Simulation summary

Task: estimate the GGA-PBEsol result for Sc5As4Te (P63/mmc).
Answer: magnetic moment 0.0 Bohr magnetons per atom

Q: What does r²SCANh give for CuInTeS (Cc)?
A: The magnetic moment is 0.0 Bohr magnetons per atom.